DFT results

We ran r²SCAN on an atomically thin sheet of TiTe2 (isotropic in-plane strain of +1.2%) and found that its work function Φ is 4.98 eV.
We ran GGA-PBEsol on an atomically thin sheet of Zr2WTiSe8 and found that its work function Φ is 5.05 eV.
We ran r²SCAN on an atomically thin sheet of HfSnSe2Te2 (isotropic in-plane strain of +1.5%) (remark: doubtful) and found that its work function Φ is 5.72 eV.
When a sheet of ReSSe is calculated with r²SCAN (remark: doubtful), the work function Φ is 4.38 eV.